* HfZrS2Se2, 2D sheet, in the unit cell of ZrPtS2Se2: DFT (PBE) ionization potential 5.7 eV
* BiSbSe2Te, 2D sheet: DFT (PBE) ionization potential 5.7 eV
* SnS, 2D sheet: DFT (PBE) ionization potential 4.6 eV
* Sn2S3Se, 2D sheet: DFT-LDA (remark: doubtful) ionization potential 6.4 eV
* Sn2SSe, sheet: DFT (PBEsol) ionization potential 4.3 eV
* SnS2, 2D sheet: HSEsol ionization potential 7.4 eV
* BiSbTe3, sheet, +0.8% biaxial strain in its plane: PBEsol+D3 ionization potential 5.1 eV
* MoWO6, 2D sheet: DFT (PBE) (remark: doubtful) ionization potential 8.6 eV
* Ge2SSe3, sheet, on the lattice of Hf2SSe3: DFT (PBEsol) ionization potential 6.1 eV
* PtSn2SSe5, 2D sheet, +3% equibiaxial in-plane strain: PBE0@PBE (remark: doubtful) ionization potential 6.8 eV
* GeSb2Se2Te2, sheet, +2.25% uniaxial strain along a shortest lattice vector: DFT-LDA (remark: doubtful) ionization potential 5.8 eV
* Bi2ZnTe4, 2D sheet: HSE06 hybrid DFT ionization potential 5.4 eV
* ZrSe2, sheet: WC ionization potential 5.7 eV
* Sn2TiS6, sheet: HSE06 hybrid DFT ionization potential 7.4 eV
* MoSSe, sheet, -1% biaxial strain in its plane: HSE06 hybrid DFT (remark: doubtful) ionization potential 6.4 eV
* Au2HgSiS4, 2D sheet: HSE06@PBE ionization potential 6.0 eV